DFT results

Ca6ZrO8 (space group Fm-3m); r2SCAN; computed bandgap 4.63 eV
CaB2C2 (space group I4/mcm); r2SCAN; computed bandgap 0.67 eV
NaSbF4 (space group P21/c); r²SCAN+rVV10; computed bandgap 4.71 eV
GaAl2RhO6 (space group R-3); DD-r²SCANH with spin-orbit coupling; computed bandgap 5.14 eV
YMgI5 (space group I4/m); HSE06; computed bandgap 3.47 eV
ScPdAs (space group P63mc); r²SCAN+rVV10; computed bandgap 0.00 eV
TlSrF5 (space group C2/c); r²SCAN+rVV10; computed bandgap 3.60 eV
HfCd2B (space group P-3m1); r2SCAN; computed bandgap 0.00 eV
NaTc3Rh3P4 (space group P-6m2); PBEsol; computed bandgap 0.00 eV
In2SiSe3 (space group P-1); HSE06; computed bandgap 0.88 eV
SrCa2YNi8 (space group R3m); r2SCAN; computed bandgap 0.00 eV
Na8O3(O2) (space group P4/mmm); r2SCAN; computed bandgap 1.78 eV